Simulation summary

CH$_2$ on Ru(0001) with one hcp-hollow O per four surface Ru atoms in a (2×2) arrangement, molecularly adsorbed at 0.99 per nm² by r2SCAN+rVV10 → shortest bond from adsorbate C to surface Ru 2.04 angstrom, shortest bond from adsorbate H to surface Ru 1.83 angstrom, largest change in C-H bond length on adsorption 0.123 angstrom